Relaxed structures from a DFT study of In on Al's site near the interface of Al2O3 on As-terminated In0.5Ga0.5As(001)

They can include metastable forms and reference structures, such as a clean host or a free molecule. Learned potentials proposed many of the starting structures, and made any amorphous part.

A periodic cell (Al57As56Ga24H4In25O81, charge -2), relaxed in r2SCAN:
247
Lattice="11.849 0 0 0 11.7451 0 -0.5169 -0.4714 31.2563" pbc="T T T"
As 0.949 0.744 0.235
As 7.981 2.119 0.156
As 4.197 4.721 0.18
As 8.108 7.753 0.237
As 10.639 4.811 0.326
As 0.663 6.484 0.312
H 5.288 5.753 0.42
As 9.616 9.694 0.623
As 3.486 9.368 0.663
In 11.792 2.768 1.542
In 5.747 2.931 1.611
In 5.796 8.713 1.576
Ga 2.652 11.473 1.627
Ga 8.533 0.016 1.683
Ga 2.586 5.729 1.791
Ga 9.024 5.911 1.814
In 11.736 8.537 1.797
As 4.124 1.312 2.989
As 10.073 1.383 3.082
As 7.386 4.399 3.08
As 4.157 7.159 3.148
As 1.421 4.133 3.25
As 7.268 10.186 3.186
As 1.367 10.096 3.274
As 10.142 7.279 3.463
Ga 2.835 2.722 4.632
Ga 8.673 2.816 4.552
Ga 2.788 8.612 4.645
In 5.645 11.648 4.621
In 11.561 11.588 4.631
In 11.703 5.628 4.742
In 5.692 5.685 4.651
Ga 8.65 8.731 4.731
As 1.402 1.274 6.077
As 7.305 1.346 6.063
As 4.149 4.18 6.141
As 10.008 4.209 6.132
As 1.433 7.162 6.146
As 7.265 7.204 6.118
As 4.106 10.126 6.112
As 10.019 10.158 6.182
In 5.732 2.742 7.632
In 11.649 2.737 7.568
Ga 2.765 5.669 7.579
Ga 8.641 5.724 7.573
In 11.638 8.626 7.6
In 5.691 8.666 7.616
Ga 2.728 11.559 7.589
Ga 8.643 11.628 7.583
As 10.032 1.297 9.048
As 1.372 4.232 9.038
As 4.102 7.139 9.043
As 4.103 1.268 9.071
As 7.293 4.265 9.075
As 10.002 7.173 9.058
As 1.375 10.102 9.075
As 7.3 10.149 9.057
Ga 2.728 2.76 10.509
Ga 8.675 2.777 10.5
In 11.574 5.658 10.519
Ga 2.725 8.575 10.514
Ga 8.646 8.671 10.542
In 11.611 11.568 10.547
In 5.662 5.699 10.574
In 5.714 11.574 10.578
As 4.139 10.006 11.946
As 1.334 1.351 11.979
As 7.322 1.357 11.998
As 4.079 4.183 12.028
As 10.013 4.173 12.017
As 1.313 7.122 11.967
As 7.261 7.193 12
As 10.022 10.119 12.03
Ga 2.751 11.534 13.268
Ga 2.612 5.607 13.45
Ga 8.601 5.662 13.41
Ga 8.7 -0.072 13.496
In 5.738 2.778 13.548
In 11.593 8.585 13.494
In 11.595 2.751 13.591
In 5.702 8.623 13.586
As 4.102 1.162 14.768
As 1.365 10.203 14.75
As 3.928 7.096 14.861
As 9.921 7.072 14.875
As 7.35 10.227 14.916
As 7.258 4.346 15.042
As 10.026 1.324 15.142
As 1.302 4.212 15.103
Ga 2.769 8.82 16.237
Ga 2.664 2.424 16.331
Ga 8.722 8.709 16.332
In 5.576 -0.24 16.438
In 5.42 5.675 16.471
In 11.439 5.705 16.548
In -0.175 11.458 16.54
Ga 8.615 2.902 16.567
As 0.681 7.935 17.473
As 6.538 7.85 17.6
As 2.036 0.49 17.725
As 4.356 3.52 17.674
H 8.343 0.308 17.812
As 4.571 9.518 17.825
As 7.233 1.339 17.884
As 10.586 9.453 17.875
As 9.835 4.479 18.241
H 1.011 7.703 18.93
Al 2.75 3.922 19.388
O 9.597 -0.264 19.74
O 1.159 4.636 19.74
In 5.587 5.327 19.782
O -0.049 1.915 19.929
Al 11.516 3.689 19.893
Al 1.537 1.034 20.033
Al 8.923 6.019 20.137
O 10.045 7.307 20.122
Al 6.537 7.999 20.088
O 6.894 9.721 20.157
O 4.588 0.387 20.295
Al 7.463 1.76 20.379
O 3.517 5.097 20.442
Al 10.388 1.013 20.526
O 9.161 2.32 20.545
O 2.691 2.426 20.494
Al 8.361 10.641 20.563
O 6.029 2.794 20.747
Al 4.417 1.985 20.778
Al 5.661 10.902 20.783
O 5.054 7.683 20.851
O 7.631 6.995 21.014
O 7.193 0.162 21.11
Al 2.01 5.834 21.053
O 1.232 -0.108 21.294
O 8.767 4.91 21.549
O 2.489 7.504 21.473
Al 10.119 8.172 21.6
O 11.145 3.785 21.673
O 0.306 6.399 21.756
O 9.217 9.773 21.834
O -0.165 8.986 21.908
Al 3.982 8.347 22.009
Al 9.316 3.33 22.053
O 4.695 10.089 22.073
O 10.548 0.717 22.29
Al 0.773 10.435 22.415
O 4.339 2.676 22.512
Al 6.147 3.378 22.484
Al 1.065 7.846 22.511
O 7.754 2.5 22.57
O 1.923 4.771 22.553
Al 0.133 4.971 22.71
Al 7.876 6.096 22.65
Al 2.703 3.281 22.9
O 6.358 5.073 22.861
O 9.438 7.169 22.95
O 2.04 9.411 23.094
Al 9.786 10.731 23.222
Al 11.405 1.86 23.352
O 1.258 2.405 23.385
Al 4.775 10.965 23.63
O 5.875 0.707 23.728
O 10.058 2.971 23.722
O 4.075 7.756 23.742
O -0.374 10.74 23.843
O 8.483 -0.049 23.943
Al 7.484 1.419 23.955
O 3.522 0.516 24.17
O 7.137 7.191 24.21
O 1.158 7.393 24.248
Al 4.651 1.919 24.448
O 6.148 3.047 24.353
O 8.413 4.995 24.35
O -0.378 5.145 24.423
O 6.14 9.994 24.387
O 9.129 9.407 24.517
Al 8.901 7.649 24.559
Al 2.612 8.581 24.63
O 3.238 3.325 24.679
Al 5.435 7.244 24.736
Al 6.674 4.744 24.766
Al 9.923 4.326 24.905
O 3.79 9.981 24.932
Al 7.752 10.381 24.918
O -0.068 1.417 25.064
O 5.088 5.55 25.237
Al 1.513 2.377 25.278
Al -0.106 -0.289 25.414
Al 0.731 6.152 25.461
Al 3.043 -0.289 25.729
O 7.981 1.653 25.729
Al 3.623 4.686 25.813
O 9.715 7.026 25.944
O 2.416 5.905 26.011
Al 5.362 9.865 26.016
O 1.378 10.74 25.981
O 2.473 1.3 26.346
O 4.976 1.938 26.263
O 0.998 3.64 26.332
O 5.347 8.112 26.317
O 2.261 8.438 26.395
O 10.354 0.023 26.506
Al 9.602 1.685 26.534
O 9.882 3.478 26.452
Al 6.618 2.447 26.565
O 6.84 4.207 26.55
O 7.176 10.239 26.58
O 4.46 11.12 26.923
O 0.283 6.692 27.19
O 3.597 3.867 27.433
Al 10.39 7.72 27.373
O 11.2 9.3 27.361
Al 1.182 9.564 27.402
Al 3.588 2.054 27.524
Al 2.228 6.998 27.536
Al 1.159 3.631 28.05
Al 5.256 7.644 28.033
Al 10.712 10.9 28.039
Al 6.803 4.888 28.16
O 8.585 8.448 28.248
Al 7.797 10.018 28.217
O 9.464 1.918 28.34
O 6.978 2.078 28.262
Al 9.735 3.714 28.279
O 3.906 6.541 28.263
O 6.663 6.633 28.383
O 0.558 11.171 28.422
O 1.949 2.148 28.696
O -0.457 4.153 28.663
O 8.477 4.907 28.696
O 1.8 5.256 28.719
O 1.851 8.474 28.731
O 9.118 11.115 28.749
Al 4.836 11.261 28.663
O 4.783 9.166 28.821
O 4.546 1.371 28.903
O 10.284 6.775 28.896
Al 3.7 4.885 28.951
Al -0.007 5.868 29.011
O 6.638 11.182 28.973
Al 8.053 0.847 29.099
O 5.518 4.154 29.141
Al 8.44 6.837 29.093
O 3.078 11.073 29.258
Al 1.648 0.484 29.398
Al 5.802 2.417 29.572
Al 3.15 9.306 29.625
H 9.502 9.432 30.446

A periodic cell (Al57As56Ga24H4In25O81, charge -2), relaxed in r2SCAN:
247
Lattice="11.849 0 0 0 11.7451 0 -0.5169 -0.4714 31.2563" pbc="T T T"
As 0.952 0.746 0.248
As 7.948 2.108 0.188
As 4.174 4.721 0.196
As 8.121 7.725 0.265
As 10.651 4.835 0.397
H 5.274 5.753 0.393
As 0.678 6.498 0.461
As 9.607 9.693 0.63
As 3.495 9.371 0.658
In 11.815 2.769 1.566
In 5.752 2.95 1.643
In 5.818 8.714 1.56
Ga 2.675 11.484 1.621
Ga 8.532 0.02 1.703
Ga 2.637 5.722 1.871
Ga 9.019 5.939 1.867
In 11.715 8.606 1.859
As 4.141 1.323 3.007
As 10.088 1.391 3.096
As 7.399 4.416 3.112
As 4.197 7.188 3.176
As 7.277 10.19 3.198
As 1.442 4.128 3.289
As 1.405 10.132 3.299
As 10.162 7.295 3.509
Ga 8.703 2.834 4.572
In 5.68 11.674 4.635
Ga 2.871 2.732 4.665
In 5.73 5.719 4.689
Ga 2.824 8.641 4.668
In 11.596 11.623 4.656
In 11.742 5.651 4.773
Ga 8.674 8.763 4.757
As 1.44 1.298 6.11
As 7.342 1.367 6.082
As 10.043 4.231 6.148
As 7.305 7.237 6.149
As 4.148 10.155 6.13
As 4.189 4.203 6.164
As 1.478 7.188 6.167
As 10.058 10.185 6.201
Ga 8.689 -0.084 7.604
In 11.697 2.778 7.592
Ga 2.817 5.701 7.604
Ga 8.693 5.758 7.59
In 5.738 8.707 7.643
In 11.688 8.661 7.618
Ga 2.781 11.588 7.611
In 5.784 2.774 7.655
As 4.16 1.297 9.092
As 10.083 1.333 9.062
As 1.428 4.268 9.061
As 7.35 4.305 9.087
As 4.157 7.175 9.063
As 10.062 7.2 9.075
As 1.436 10.13 9.09
As 7.354 10.184 9.083
In -0.17 -0.135 10.547
Ga 2.796 2.8 10.528
Ga 8.742 2.83 10.51
In 11.644 5.702 10.548
Ga 2.792 8.616 10.54
In 5.771 -0.136 10.61
In 5.727 5.744 10.59
Ga 8.714 8.705 10.556
As 1.403 1.383 11.986
As 7.384 1.42 11.996
As 4.142 4.236 12.041
As 10.098 4.201 12.041
As 1.386 7.169 11.994
As 7.337 7.227 12.014
As 4.207 10.034 11.986
As 10.105 10.157 12.026
Ga 2.814 -0.168 13.292
Ga 8.688 5.702 13.42
Ga 8.783 -0.01 13.453
Ga 2.694 5.664 13.48
In -0.17 8.647 13.513
In -0.152 2.785 13.619
In 5.809 2.841 13.559
In 5.787 8.643 13.624
As 4.153 1.238 14.769
As 1.448 10.247 14.8
As 4.039 7.095 14.915
As 10.009 7.124 14.879
As 7.457 10.299 14.866
As 10.126 1.339 15.141
As 1.411 4.244 15.136
As 7.343 4.395 15.054
Ga 8.803 8.776 16.307
Ga 2.893 8.852 16.252
In 5.68 -0.164 16.365
Ga 2.798 2.492 16.409
Ga 8.714 2.931 16.515
In 11.55 5.759 16.528
In -0.084 -0.245 16.604
In 5.545 5.702 16.588
As 0.805 7.966 17.485
As 6.657 8.017 17.485
H 8.459 0.333 17.762
As 2.104 0.569 17.79
As 7.345 1.362 17.814
As 4.522 3.432 17.799
As 4.703 9.629 17.795
As 10.679 9.442 17.895
As 9.957 4.489 18.228
H 1.136 7.719 18.941
In 4.448 6.568 19.23
Al 2.862 3.869 19.46
O 9.622 -0.299 19.745
O 1.248 4.573 19.739
O 6.927 6.006 19.692
Al -0.274 3.67 19.868
O -0.037 1.897 19.983
Al 8.588 5.736 19.978
Al 6.93 7.801 19.987
Al 1.547 1.014 20.105
O 6.96 9.62 20.171
O 4.584 0.36 20.321
Al 7.453 1.738 20.28
O 8.851 7.5 20.43
Al 10.381 0.998 20.529
O 9.142 2.306 20.537
Al 8.347 10.637 20.542
O 3.589 5.016 20.587
O 2.695 2.415 20.696
O 6.094 2.806 20.713
Al 5.653 10.805 20.692
Al 4.5 1.983 20.756
O 7.164 0.146 21.014
O 5.416 7.655 20.983
Al 2.049 5.772 21.074
O 1.139 -0.177 21.288
O 2.605 7.463 21.466
O 11.089 3.836 21.605
O 8.711 4.959 21.605
O 0.324 6.381 21.63
Al 9.873 8.228 21.699
O -0.291 8.882 21.874
O 9.143 9.851 21.912
Al 9.302 3.322 22.032
Al 4.167 8.257 22.02
O 4.696 10.036 22.043
O 10.499 0.691 22.299
Al 6.16 3.419 22.43
Al 1.075 7.822 22.433
Al 0.65 10.374 22.404
O 4.413 2.671 22.512
O 7.76 2.539 22.614
O 1.877 4.724 22.558
Al 0.106 4.977 22.648
Al 2.689 3.188 22.703
O 6.387 5.07 22.972
Al 7.979 5.9 22.978
O 9.321 7.172 23.044
O 1.917 9.373 23.087
Al 11.408 1.811 23.343
O 1.249 2.348 23.305
Al 9.726 10.835 23.254
Al 4.76 10.945 23.593
O 5.854 0.678 23.738
O 10.091 2.953 23.682
O 4.106 7.718 23.75
O 11.411 10.718 23.853
O 8.432 0.013 23.99
Al 7.418 1.475 23.993
O 3.495 0.496 24.127
O 1.218 7.267 24.14
O 7.134 7.116 24.343
Al 4.62 1.908 24.411
O 6.154 2.995 24.387
O 8.426 4.885 24.447
O 11.432 5.142 24.355
O 6.112 9.97 24.385
O 3.207 3.282 24.617
Al 2.589 8.537 24.582
O 9.066 9.461 24.567
Al 8.825 7.732 24.676
Al 5.411 7.17 24.797
Al 9.977 4.234 24.919
Al 6.646 4.66 24.858
O 3.748 9.959 24.884
O -0.047 1.399 25.04
Al 7.688 10.445 24.955
Al 1.532 2.382 25.198
O 5.078 5.48 25.291
Al -0.127 -0.291 25.418
Al 0.815 6.029 25.362
Al 3.006 -0.304 25.686
O 7.925 1.626 25.794
Al 3.604 4.604 25.795
O 2.476 5.887 25.98
O 9.598 7.02 26.02
Al 5.303 9.835 26
O 1.348 10.734 25.98
O 0.984 3.687 26.235
O 2.432 1.291 26.303
O 4.91 1.938 26.266
O 5.3 8.086 26.338
O 2.227 8.426 26.348
O 10.327 0.01 26.505
O 9.901 3.406 26.467
Al 9.53 1.635 26.595
Al 6.552 2.399 26.618
O 6.824 4.151 26.613
O 7.097 10.249 26.605
O 4.399 11.098 26.901
O 0.313 6.661 26.984
Al 10.619 7.549 27.284
O 11.169 9.237 27.323
O 3.498 3.838 27.448
Al 1.153 9.548 27.373
Al 3.514 2.021 27.518
Al 2.177 6.975 27.488
Al 1.128 3.643 27.974
Al 10.631 10.816 28.017
Al 5.225 7.616 28.056
Al 6.774 4.846 28.217
O 6.902 2.053 28.314
Al 9.706 3.688 28.286
O 3.851 6.529 28.277
Al 7.681 10.026 28.264
O 9.39 1.912 28.381
O 6.611 6.578 28.411
O 8.384 8.478 28.437
O 0.469 11.124 28.421
O 1.855 2.121 28.636
Al 4.758 11.235 28.65
O 11.367 4.1 28.677
O 8.469 4.895 28.716
O 1.716 5.263 28.723
O 1.798 8.439 28.694
O 9.044 11.116 28.727
O 4.731 9.153 28.814
O 4.457 1.346 28.909
O 10.335 6.758 28.867
Al 3.646 4.877 28.955
O 6.548 11.202 29.011
Al 7.989 0.834 29.136
Al 8.429 6.839 29.074
O 5.45 4.118 29.153
O 2.99 11.038 29.214
Al -0.056 5.741 29.285
Al 1.566 0.46 29.361
Al 5.709 2.38 29.607
Al 3.089 9.273 29.601
H 9.504 9.406 30.452

A periodic cell (Al57As56Ga24H4In25O81, charge -1, net moment 1 μB), relaxed in r2SCAN:
247
Lattice="11.849 0 0 0 11.7451 0 -0.5169 -0.4714 31.2563" pbc="T T T"
As 0.952 0.738 0.238
As 7.98 2.111 0.165
As 4.195 4.715 0.18
As 8.112 7.752 0.237
As 10.641 4.806 0.325
As 0.664 6.481 0.308
H 5.289 5.746 0.415
As 9.621 9.692 0.624
As 3.493 9.366 0.66
In 11.798 2.765 1.542
In 5.749 2.928 1.619
In 5.803 8.712 1.575
Ga 2.659 11.469 1.627
Ga 8.538 0.009 1.691
Ga 2.588 5.727 1.791
Ga 9.03 5.908 1.814
In 11.741 8.534 1.796
As 4.128 1.308 2.996
As 10.081 1.38 3.086
As 7.393 4.397 3.083
As 4.164 7.158 3.148
As 7.275 10.179 3.194
As 1.426 4.131 3.254
As 1.375 10.092 3.275
As 10.149 7.276 3.465
Ga 2.843 2.721 4.635
Ga 8.682 2.814 4.554
Ga 2.798 8.61 4.646
In 5.655 11.646 4.624
In 11.571 11.586 4.631
In 11.711 5.628 4.743
In 5.7 5.685 4.651
Ga 8.661 8.727 4.735
As 1.413 1.269 6.083
As 7.319 1.341 6.07
As 4.16 4.18 6.147
As 10.018 4.207 6.137
As 7.278 7.197 6.124
As 4.117 10.123 6.118
As 1.445 7.159 6.152
As 10.033 10.155 6.187
In 5.747 2.741 7.632
In 11.661 2.735 7.567
Ga 2.779 5.668 7.583
Ga 8.654 5.719 7.577
In 11.655 8.626 7.601
In 5.707 8.664 7.614
Ga 2.742 11.556 7.592
Ga 8.659 11.627 7.586
As 1.388 4.227 9.044
As 4.119 1.266 9.078
As 10.05 1.295 9.058
As 7.312 4.256 9.088
As 4.12 7.14 9.051
As 10.018 7.172 9.063
As 1.391 10.099 9.087
As 7.317 10.144 9.063
Ga 2.744 2.756 10.509
Ga 8.696 2.77 10.511
In 11.59 5.655 10.513
Ga 2.749 8.577 10.52
Ga 8.667 8.67 10.542
In 5.68 5.696 10.571
In 5.733 11.572 10.576
In 11.629 11.568 10.553
As 1.357 1.348 11.994
As 7.347 1.34 12.014
As 4.096 4.18 12.033
As 10.038 4.172 12.03
As 1.335 7.115 11.967
As 7.28 7.19 12.004
As 4.162 10.013 11.965
As 10.04 10.117 12.043
Ga 2.776 11.543 13.287
Ga 2.627 5.6 13.444
Ga 8.625 5.668 13.406
Ga 8.723 -0.086 13.515
In 5.757 2.772 13.534
In -0.222 8.585 13.483
In 11.616 2.744 13.598
In 5.73 8.621 13.585
As 4.143 1.166 14.801
As 1.392 10.199 14.76
As 3.933 7.105 14.855
As 9.965 7.064 14.875
As 7.292 4.328 15.034
As 7.37 10.209 14.959
As 1.327 4.209 15.127
As 10.043 1.326 15.16
Ga 2.781 8.812 16.249
Ga 2.678 2.424 16.331
Ga 8.833 8.734 16.316
In 5.443 5.66 16.396
In 5.606 -0.242 16.484
In -0.144 11.471 16.528
Ga 8.612 2.882 16.583
In 11.454 5.698 16.566
As 0.709 7.924 17.49
As 6.513 7.83 17.62
As 2.075 0.496 17.735
As 4.404 3.546 17.733
H 8.352 0.322 17.865
As 7.239 1.351 17.934
As 4.558 9.511 17.859
As 10.64 9.465 17.905
As 9.828 4.48 18.25
H 1.055 7.707 18.947
Al 2.703 3.917 19.37
O 9.612 -0.275 19.738
O 1.121 4.637 19.73
In 5.361 5.56 19.684
O -0.045 1.902 19.916
Al 11.491 3.667 19.904
Al 1.542 1.028 20.039
Al 8.964 6.007 20.14
O 9.984 7.372 20.123
Al 6.544 8.028 20.093
O 6.895 9.73 20.191
O 4.59 0.42 20.307
O 3.455 5.122 20.42
Al 10.397 1.003 20.527
Al 7.465 1.811 20.457
O 9.187 2.325 20.543
O 2.679 2.436 20.46
Al 8.362 10.665 20.571
Al 4.417 2.032 20.744
O 6.019 2.87 20.715
O 5.035 7.643 20.823
Al 5.658 10.932 20.793
O 7.542 6.857 20.921
Al 1.944 5.842 21.04
O 7.191 0.179 21.109
O 1.233 -0.11 21.299
O 2.463 7.502 21.451
O 8.798 4.907 21.557
Al 10.112 8.208 21.61
O 11.155 3.761 21.689
O 0.267 6.398 21.758
O 9.211 9.796 21.842
O -0.167 8.992 21.908
Al 3.956 8.342 22
Al 9.324 3.322 22.062
O 4.691 10.072 22.054
O 10.548 0.719 22.292
Al 0.771 10.439 22.424
O 7.727 2.488 22.511
O 4.321 2.703 22.483
Al 6.115 3.397 22.466
O 1.911 4.783 22.54
Al 1.051 7.847 22.512
Al 7.861 6.074 22.646
Al 0.122 4.966 22.723
O 6.339 5.081 22.845
Al 2.697 3.302 22.919
O 9.383 7.192 22.917
O 2.041 9.4 23.083
Al 9.779 10.754 23.231
Al 11.4 1.867 23.357
O 1.251 2.425 23.387
Al 4.761 10.959 23.621
O 5.857 0.709 23.696
O 10.032 2.96 23.731
O 4.066 7.746 23.724
O -0.378 10.738 23.845
O 8.468 -0.029 23.935
Al 7.459 1.437 23.945
O 3.512 0.511 24.163
O 7.12 7.193 24.189
O 1.146 7.385 24.241
O 6.151 3.038 24.32
O 8.395 4.987 24.335
Al 4.644 1.912 24.447
O -0.398 5.142 24.425
O 6.131 10.005 24.378
Al 8.876 7.666 24.546
O 9.114 9.422 24.508
Al 2.605 8.572 24.63
O 3.243 3.325 24.678
Al 5.422 7.236 24.728
Al 6.661 4.731 24.768
Al 9.903 4.324 24.914
O 3.781 9.974 24.921
Al 7.74 10.4 24.915
O -0.063 1.41 25.057
O 5.08 5.542 25.229
Al 1.506 2.372 25.282
Al -0.111 -0.291 25.42
Al 0.719 6.149 25.466
Al 3.037 -0.295 25.727
O 7.961 1.653 25.727
Al 3.616 4.684 25.821
O 9.704 7.033 25.919
O 2.409 5.903 26.001
Al 5.356 9.861 26.01
O 1.374 10.734 25.978
O 2.472 1.297 26.341
O 4.974 1.937 26.255
O 0.994 3.642 26.328
O 5.338 8.106 26.305
O 2.252 8.431 26.391
O 10.343 0.026 26.502
Al 9.579 1.681 26.544
O 9.865 3.473 26.457
O 6.826 4.195 26.547
Al 6.611 2.433 26.59
O 7.166 10.237 26.574
O 4.455 11.118 26.914
O 0.271 6.689 27.183
O 11.188 9.299 27.35
O 3.591 3.862 27.433
Al 10.365 7.723 27.364
Al 1.172 9.557 27.401
Al 3.58 2.05 27.526
Al 2.218 6.991 27.537
Al 1.152 3.63 28.049
Al 5.248 7.64 28.025
Al 10.702 10.897 28.036
Al 6.794 4.884 28.159
O 8.579 8.441 28.23
Al 7.789 10.012 28.212
O 9.453 1.912 28.346
O 6.971 2.071 28.279
Al 9.727 3.708 28.291
O 3.901 6.534 28.253
O 6.656 6.629 28.375
O 0.549 11.167 28.417
O 1.942 2.143 28.689
O -0.463 4.151 28.659
O 8.466 4.901 28.696
O 1.793 5.258 28.71
O 1.843 8.467 28.727
O 9.109 11.108 28.746
Al 4.828 11.254 28.657
O 4.775 9.162 28.807
O 4.541 1.365 28.899
O 10.271 6.771 28.884
Al 3.695 4.882 28.953
Al -0.018 5.868 29.006
O 6.63 11.174 28.97
Al 8.044 0.835 29.113
O 5.51 4.148 29.139
Al 8.431 6.833 29.092
O 3.069 11.067 29.247
Al 1.641 0.479 29.396
Al 5.789 2.412 29.587
Al 3.143 9.3 29.62
H 9.505 9.434 30.446

A periodic cell (Al57As56Ga24H4In25O81, charge -1, net moment 1 μB), relaxed in r2SCAN:
247
Lattice="11.849 0 0 0 11.7451 0 -0.5169 -0.4714 31.2563" pbc="T T T"
As 0.941 0.735 0.245
As 7.95 2.098 0.203
As 4.17 4.722 0.207
As 8.114 7.724 0.266
As 10.649 4.84 0.412
H 5.272 5.752 0.402
As 0.678 6.501 0.491
As 9.599 9.69 0.634
As 3.483 9.36 0.653
In 11.812 2.763 1.564
In 5.809 8.716 1.558
Ga 2.667 11.475 1.617
Ga 8.528 0.015 1.714
In 5.746 2.946 1.651
Ga 2.636 5.72 1.889
Ga 9.01 5.941 1.874
In 11.702 8.612 1.873
As 4.13 1.319 3.008
As 10.084 1.391 3.099
As 7.393 4.414 3.115
As 4.194 7.192 3.183
As 7.267 10.186 3.203
As 1.433 4.122 3.294
As 1.401 10.132 3.304
As 10.15 7.296 3.517
Ga 8.697 2.834 4.572
In 5.67 11.673 4.635
Ga 2.864 2.729 4.667
In 5.724 5.719 4.688
Ga 2.817 8.641 4.672
In 11.591 11.625 4.656
In 11.734 5.65 4.772
Ga 8.663 8.764 4.761
As 1.432 1.298 6.114
As 7.333 1.368 6.081
As 4.138 10.158 6.135
As 4.179 4.207 6.163
As 10.033 4.233 6.151
As 1.467 7.189 6.168
As 7.295 7.236 6.152
As 10.049 10.19 6.201
Ga 8.681 -0.08 7.6
In 5.774 2.779 7.646
In 11.686 2.779 7.587
Ga 2.807 5.705 7.599
Ga 8.682 5.76 7.588
In 5.728 8.709 7.638
In 11.677 8.664 7.611
Ga 2.769 11.591 7.612
As 4.147 1.307 9.088
As 10.073 1.337 9.064
As 1.417 4.27 9.057
As 7.338 4.304 9.088
As 4.143 7.183 9.063
As 10.048 7.21 9.072
As 1.418 10.135 9.092
As 7.343 10.188 9.079
In 11.663 -0.131 10.549
Ga 2.78 2.804 10.519
Ga 8.729 2.83 10.506
In 11.629 5.706 10.527
Ga 2.778 8.626 10.531
Ga 8.703 8.715 10.548
In 5.762 -0.124 10.591
In 5.715 5.749 10.576
As 1.387 1.391 11.989
As 7.376 1.413 11.999
As 4.13 4.24 12.033
As 10.082 4.212 12.032
As 1.364 7.175 11.978
As 7.321 7.236 12.006
As 4.186 10.063 11.974
As 10.082 10.167 12.037
Ga 2.801 -0.148 13.296
Ga 2.667 5.667 13.443
Ga 8.681 5.719 13.399
Ga 8.765 -0.008 13.474
In 5.791 2.833 13.535
In -0.185 8.65 13.499
In -0.182 2.788 13.602
In 5.776 8.68 13.583
As 4.145 1.254 14.787
As 1.426 10.256 14.79
As 9.99 7.135 14.876
As 3.988 7.154 14.853
As 7.424 10.303 14.898
As 7.354 4.376 15.024
As 1.374 4.267 15.108
As 10.107 1.351 15.155
Ga 2.864 8.88 16.246
Ga 8.817 8.799 16.306
In 5.644 -0.159 16.403
Ga 2.752 2.547 16.368
In 5.554 5.765 16.39
Ga 8.691 2.923 16.54
In 11.529 5.772 16.516
In -0.091 -0.23 16.592
As 0.79 7.97 17.481
As 6.607 8.014 17.505
As 4.515 3.544 17.734
H 8.405 0.343 17.807
As 2.113 0.601 17.754
As 4.662 9.613 17.823
As 7.302 1.384 17.858
As 10.679 9.46 17.915
As 9.966 4.493 18.235
H 1.13 7.711 18.934
In 4.863 6.188 19.282
Al 2.85 3.839 19.431
O 9.639 -0.279 19.739
O 1.26 4.584 19.727
O 6.979 5.98 19.74
Al -0.263 3.678 19.875
O -0.027 1.908 19.966
Al 8.658 5.729 20.001
Al 6.986 7.834 19.995
Al 1.551 1.012 20.072
O 6.987 9.634 20.168
O 4.594 0.344 20.338
Al 7.449 1.766 20.339
O 8.861 7.506 20.427
Al 10.393 1.016 20.528
O 9.152 2.325 20.538
O 3.6 5.023 20.536
Al 8.37 10.661 20.543
O 2.721 2.394 20.591
O 6.051 2.811 20.734
Al 5.677 10.807 20.707
Al 4.475 1.95 20.817
O 5.43 7.618 20.924
O 7.178 0.152 21.03
Al 2.056 5.783 21.038
O 1.146 -0.167 21.269
O 2.616 7.465 21.418
O 11.113 3.834 21.615
O 8.74 4.966 21.626
O 0.334 6.384 21.609
Al 9.891 8.238 21.703
O -0.275 8.887 21.852
O 9.158 9.859 21.906
Al 9.318 3.323 22.046
Al 4.182 8.236 21.978
O 4.732 10.006 22.038
O 10.51 0.71 22.298
Al 1.096 7.831 22.401
Al 0.664 10.383 22.39
O 4.373 2.677 22.529
Al 6.148 3.415 22.456
O 1.909 4.752 22.539
O 7.757 2.53 22.59
Al 0.127 4.989 22.647
Al 2.701 3.245 22.847
O 6.392 5.074 22.964
Al 7.986 5.903 22.997
O 9.333 7.179 23.041
O 1.937 9.378 23.059
O 1.249 2.384 23.341
Al 9.734 10.838 23.256
Al 11.413 1.822 23.354
Al 4.77 10.93 23.591
O 5.856 0.681 23.715
O 10.089 2.959 23.695
O 4.122 7.708 23.716
O 11.421 10.714 23.838
O 8.441 0.018 23.988
Al 7.421 1.474 23.989
O 3.504 0.487 24.135
O 1.233 7.275 24.106
O 7.145 7.125 24.327
Al 4.629 1.889 24.436
O 6.149 2.996 24.364
O -0.401 5.144 24.353
O 6.128 9.981 24.39
O 8.425 4.88 24.457
Al 2.603 8.537 24.563
O 9.08 9.47 24.561
O 3.214 3.29 24.658
Al 8.836 7.742 24.676
Al 5.42 7.17 24.784
Al 9.986 4.244 24.936
Al 6.649 4.649 24.874
O 3.762 9.948 24.876
O -0.049 1.378 25.041
Al 7.704 10.451 24.966
Al 1.51 2.359 25.246
O 5.085 5.481 25.291
Al 0.811 6.073 25.347
Al -0.132 -0.313 25.417
Al 3.015 -0.32 25.692
O 7.918 1.623 25.795
Al 3.616 4.616 25.83
O 2.46 5.873 25.973
O 9.605 7.015 26.012
Al 5.319 9.828 26.005
O 1.353 10.722 25.966
O 2.444 1.274 26.316
O 4.922 1.93 26.273
O 0.963 3.65 26.274
O 5.307 8.077 26.327
O 2.233 8.414 26.33
O 10.321 -0.001 26.502
O 9.897 3.402 26.475
Al 9.528 1.628 26.6
O 6.815 4.134 26.622
O 7.112 10.238 26.611
Al 6.559 2.38 26.654
O 4.409 11.086 26.899
O 0.311 6.681 26.961
Al 10.613 7.546 27.293
O 11.169 9.236 27.319
Al 1.155 9.537 27.362
Al 3.515 2.016 27.538
O 3.506 3.834 27.464
Al 2.165 6.967 27.487
Al 1.116 3.633 28.006
Al 5.221 7.605 28.049
Al 10.637 10.812 28.021
Al 6.771 4.839 28.228
O 6.909 2.042 28.341
Al 9.704 3.677 28.298
O 3.847 6.515 28.263
Al 7.694 10.009 28.272
O 9.391 1.899 28.384
O 6.61 6.572 28.409
O 8.405 8.46 28.425
O 0.478 11.122 28.409
O 1.867 2.115 28.651
O 11.359 4.083 28.709
O 8.467 4.887 28.72
O 1.701 5.264 28.732
O 1.802 8.434 28.681
O 9.053 11.103 28.737
Al 4.765 11.224 28.654
O 4.731 9.142 28.808
O 4.468 1.335 28.914
O 10.343 6.742 28.872
Al 3.644 4.874 28.973
O 6.556 11.185 29.015
Al 8.432 6.828 29.082
Al 7.995 0.816 29.156
O 5.452 4.11 29.168
O 2.997 11.031 29.213
Al -0.068 5.72 29.334
Al 1.57 0.448 29.367
Al 5.71 2.372 29.631
Al 3.089 9.266 29.598
H 9.503 9.404 30.459
